[r2SCAN on r2SCAN+rVV10 geometries] bare α-Al2O3(0001), Ta atom (in C8H24N4Ta; bonded to 4 N, and to O of the surface) of reacted Ta(NMe2)5 (split into C8H24N4Ta (on Al and O) and C2H6N (on Al)), coverage 0.73 per nm² (remark: other products may be lower; less sure, as electrons probably drifted into a level that the hole pulls down): Bader charge of Ta with the core hole (hole charge included) = 2.25 e, screening electrons gained by the adsorbate with the core hole (Bader count, which overstates charge transfer) = 0.26
[r2SCAN on r2SCAN+rVV10 geometries] bare, distorted (100) surface of cubic TaN, surface Ta atom (bonded to 5 N, and to Cl of the adsorbate; 0.5 Å below the adsorbate-free surface's top heavy atom) beside reacted HCl (split into Cl (on Ta) and H (on Ta)), coverage = 0.65/nm2 (remark: the thin slab distorts; the surface is metastable, as it has a lower form; other products may be lower): Bader atomic charge q(Ta) in the electronic ground state = 2.05 e, Bader charge of Ta with the core hole (hole charge included) = 1.54 e
[r2SCAN] W2N [I41/amd], Ta migration by the interstitial mechanism: Bader charge of Ta in the lowest-energy configuration = 1.39 e, magnetic moment of Ta in the lowest-energy state = 0.0 μB, relaxation volume Ω_rel of the lowest-energy state = 29.0 Å^3, closest Ta-N contact in the lowest-energy structure = 2.13 Å
[r2SCAN] NTi [Fm-3m], tantalum on a titanium site at a coherent twin boundary on (111) passing through the cation plane: Bader charge of Ta at the site nearest the fault plane = 1.89 e, nearest-neighbour distance of Ta at the site closest to the fault plane = 2.161 Å, tantalum Bader net charge away from the fault (bulk-like site) = 2.19 e, shortest bond length of Ta in the bulk-like region away from the fault = 2.134 Å, defect relaxation volume away from the fault, in the bulk-like region = 2.7 Å^3
[r2SCAN] an extra Ta atom in amorphous W4N, relaxed from the largest voids, mean over sites (remark: a learned potential made the glass): QB(Ta) at the TS of the lowest-Ea hop = 1.15 e, volume of the Bader basin of Ta at the easiest hop's saddle = 14.0 Å^3, atomic magnetic moment of Ta at the saddle of the minimum-barrier hop = 0.0 μB, nearest-neighbor distance of Ta at the saddle point of the lowest-barrier hop = 2.07 Å
[r2SCAN on r2SCAN+rVV10 geometries] (0001) face of ruthenium with 25% of its hcp hollows filled by oxygen in a 2×2 superstructure, Ta atom (bonded to 5 F, and to O of the surface) of intact adsorbed TaF5, coverage = 0.99/nm2: Bader atomic charge q(Ta) in the electronic ground state = 3.13 e, Bader charge of Ta with the core hole (hole charge included) = 2.88 e, screening electrons gained by the adsorbate with the core hole (Bader count, which overstates charge transfer) = 0.93
[r2SCAN+rVV10] Ta adatom on a free-standing h-BN monolayer with a 21.8° 5-7 grain boundary with B-B bonds, adsorbed from above: q_Bader(Ta) = 1.19 e, Hirshfeld moment on Ta = 1.17 μB, total magnetisation = 1 μB, nearest-neighbour Ta–N distance = 1.96 Å, nearest-neighbour Ta–B distance = 2.06 Å
[r2SCAN] Ta_i in amorphous Ru50Ta50, geometry-optimized from the largest cavities, site average (remark: a learned potential made the glass): Bader effective charge of Ta at its stable site, positive for electron loss = 0.71 e, Ta Bader volume at the local minimum = 14.8 Å^3, local magnetic moment of Ta in the relaxed position = 0.0 μB, shortest interatomic distance from Ta after relaxation = 2.50 Å